Computed values

[r²SCAN] HfSiO4 (hafnium orthosilicate) (I4_1/amd), silicon-on-hafnium antisite defect neighboring an yttrium atom occupying a hafnium lattice site, charge -2, C1 symmetry, atom: the defect's Si, with 3 O as neighbours: on-site force constant (stiffest axis, with all other atoms held) = 25.0 eV/Å², on-site force constant (middle axis, with all other atoms held) = 18.6 eV/Å², on-site force constant (softest axis, with all other atoms held) = 15.0 eV/Å²
[r²SCAN] A-lanthana, interstitial hydrogen atom neighboring the oxygen self-interstitial, charge -1, at a 6-fold site of O, C2h symmetry, atom: the defect's H, with 2 O and 6 La as neighbours (remark: the structure may be metastable in r2SCAN): on-site force constant (stiffest axis, with all other atoms held) = 5.93 eV/Å², on-site force constant (middle axis, with all other atoms held) = 5.64 eV/Å², on-site force constant (softest axis, with all other atoms held) = 4.11 eV/Å², harmonic zero-point energy with H less that with D = 63 meV
[r²SCAN] molybdenite (molybdenum disulphide) (P6_3/mmc), nitrogen atom occupying a sulfur lattice site neighboring a rhenium atom occupying a molybdenum lattice site, 2H polytype, at the measured lattice, charge 0, Cs symmetry, atom: the defect's N, with 1 Re and 2 Mo as neighbours: on-site force constant (stiffest axis, with all other atoms held) = 16.4 eV/Å², on-site force constant (middle axis, with all other atoms held) = 15.2 eV/Å², on-site force constant (softest axis, with all other atoms held) = 14.5 eV/Å²
[r²SCAN] bixbyite indium(III) oxide, gallium atom occupying an indium lattice site neighboring the oxygen self-interstitial, charge +1, C1 symmetry, atom: the defect's O, with 1 O, 1 Ga and 1 In as neighbours: on-site force constant (stiffest axis, with all other atoms held) = 35.2 eV/Å², on-site force constant (middle axis, with all other atoms held) = 10.9 eV/Å², on-site force constant (softest axis, with all other atoms held) = 2.99 eV/Å²